## ScAl intermetallic (Pm3̄m), germanium impurity atoms dissolved, rich limits set by the pure elements or spontaneous vacancies, ignoring other compounds
PBEsol on r2SCAN geometries results
remark: the same calculation in r2SCAN missed its lab check; this route is in doubt
activation energy for Sc-vacancy-mediated diffusion at equilibrium under Sc-rich conditions, referenced to the most stable site: 4.49 eV
equilibrium activation energy Q for diffusion via Al vacancies in the Sc-rich limit, measured from its lowest-energy site: 2.93 eV
equilibrium activation energy Q for diffusion via Sc vacancies in the Al-rich limit, measured from its lowest-energy site: 1.69 eV
activation energy for Al-vacancy-mediated diffusion at equilibrium under Al-rich conditions, referenced to the most stable site: 3.87 eV